DFT results

A (100)-oriented surface of Ir₅Pt in Cmmm (7.7 Å thick) was studied in rev-vdW-DF2 (remark: doubtful), where its density of states within about 0.2 eV of the Fermi level equals 1.394 states/eV per atom.